First-principles data

r2SCAN gives Sc7Si3 [P4/mmm] a density of 2.99 g/cm³, an energy above competing phases of 202 meV/atom, a cohesive energy of 4.67 eV/atom and a states at Fermi level of 0.70 per eV per atom.

r2SCAN+rVV10 gives Cd2Ga3P3Se2 [P21] a magnetic moment of 0.0 μB per atom.

r2SCAN+rVV10 predicts that Zn<sub>2</sub>SnO<sub>6</sub>C [P-1, triclinic] has a volume of 12 Å³ per atom.

r2SCAN+rVV10 gives MgSb2SiTe6 [P-3] a density of 5.53 g/cm³, an energy above competing phases of 35 meV/atom and a cohesive energy of 3.00 eV/atom.